Computed values

## CdZnSnGeO₆ [R3]
DFT-PBE results
remark: doubtful: the cell and its end members may not have kept one structure
alloy formation enthalpy from the R3 parent compounds CdZnSn₂O₆ and CdZnGe₂O₆: 1.829 meV/atom